When Hf4IrGa3 (Pmm2, no. 25) is calculated with r²SCAN, the shear elastic modulus is 67.9 GPa, the Young's modulus is 176 GPa, the ν is 0.30, the crystallographic density D_x is 12.5 g/cm3, the incompressibility K is 146 GPa and the universal anisotropy factor A_U is 2.0.